DFT results

r2SCAN ΔSCF on r2SCAN+rVV10 geometries predicts that a surface Hf atom (bonded to 6 O; 0.9 Å below the adsorbate-free surface's top heavy atom) beside intact adsorbed trisilylamine on clean (001)-oriented monoclinic HfO2 surface (adsorption density 0.95 nm⁻²) (remark: its lab check passed, but had no case like this; the surface is metastable, as it has a lower form; at best metastable, as a reacted form is lower; a bond of the surface opens; less sure for a transition metal in a compound) has a Hf 4f7/2 core-level shift with respect to the substrate line of 0.10 eV, an initial-state term of ΔEB(Hf 4f7/2) relative to the substrate line of -0.04 eV and a Hf 4f7/2 XPS shift due to final-state effects, measured from the substrate's own peak of 0.14 eV.